Simulation summary

When B2 VRu is calculated with AM05, the electronic density of states near the Fermi level (within about 0.4 eV) is 1.669 states/eV per atom.

When Cs2SnSe3 (Cmcm) is calculated with TASK (remark: doubtful), the harmonic mean of the directional hole effective masses is 0.635 m_0.

When Ba2YAsO6 (Fm-3m, cubic) is calculated with SOGGA (remark: without LO-TO splitting), the highest phonon wavenumber at q = 0 (without LO–TO splitting) is 746 cm^-1.

When NiRhF6 (R-3, rhombohedral) (+2.4% equibiaxial strain in (0001), other strain components zero) is calculated with PBEsol, the calculated VBM–CBM gap is 0.00 eV.

We ran WC on Ga7P4As3 (R3m) (remark: doubtful: it includes the strain energy of another functional's geometry) and found that its E_f is -0.35 eV atom⁻¹.

When MgSc2Zr (P4/mmm, tetragonal) is calculated with PET-MAD-S 1.6 (machine-learned potential), the lowest optical phonon frequency at Γ (imaginary shown as negative) is 125.0 cm^-1.

When Ge2Si (I-4m2, tetragonal) is calculated with HSE06, the average volume per atom is 21.9 Å³/atom.

We ran r2SCAN on InGa2AlP4 (P-42m, tetragonal) and found that its E_f is -0.52 eV atom⁻¹.

When Cs2PdBr4 (I4/mmm) is calculated with AM05, the average volume per atom is 44.1 Å³/atom.

We ran vdW-DF3-opt2 on Au3Ge (Pm-3m) and found that its average volume per atom is 17.9 Å³/atom.

When SnMoTe4 (Cm) is calculated with r2SCAN, the electronic density of states near the Fermi level (within about 0.2 eV) is 0.520 states/eV per atom.

When GaVO4 (F-43m) (on the lattice of AlVO4) is calculated with r2SCAN (remark: without LO-TO splitting), the highest phonon wavenumber at q = 0 (without LO–TO splitting) is 1132 cm^-1.

We ran HSE06 on ScCdNi4 (F-43m) (-1% uniaxial strain along [001]) and found that its average volume per atom is 13.2 Å³/atom.

When Zr5Zn (P4/mmm) is calculated with r2SCAN, the unit cell dimension a is 3.236 angstrom, the c is 12.49 angstrom, the ρ_calc is 6.617 g/cc and the nearest-neighbor distance averaged over all atoms is 3.048 angstrom.

When Sr2IrAgC (P4/mmm, tetragonal) is calculated with MACE-MPA-0 (machine-learned potential), the average volume per atom is 24.2 Å³/atom.

We ran r2SCAN on LaNiO2 (P4/mmm, tetragonal) (-2.4% equibiaxial strain in (001), other strain components zero) and found that its magnetization M is 0.23 μB/atom.